Computed values

r2SCAN+rVV10 run on clean GaSb(110) surface, etch step XeF2(g) → 2 F (each on 1 Ga) + Xe (near the surface, with no covalent bond to it) (XeF2 breaking its Xe-F bond), in-plane cell area of 1.58 nm² (remark: charges from the smooth valence density) finished: total Bader charge of the atoms that came from the gas (with the products adsorbed) = -1.47 e
r2SCAN run on beta-Si3N4 (P6_3/m, #176), oxygen replacing nitrogen complexed with a vacancy on the nitrogen sublattice (O_{N}–V_{N}), N sites with 3 Si ligands, mean bond length 1.73 Å, and 3 Si ligands, mean bond length 1.74 Å, net spin moment 0 μB when the charge is 0 and 1 μB when it is -1, metastable geometry at charge -1 (remark: such values missed their lab check) finished: relaxation energy (charge 0, from the geometry of charge -1) = 0.99 eV, Huang Rhys factor (charge 0, from the geometry of charge -1) = 20, effective phonon energy (charge 0, along the 0/-1 configuration coordinate) = 43 meV, relaxation energy (charge -1, from the geometry of charge 0) = 0.86 eV, Huang Rhys factor (charge -1, from the geometry of charge 0) = 18, effective phonon energy (charge -1, along the 0/-1 configuration coordinate) = 40 meV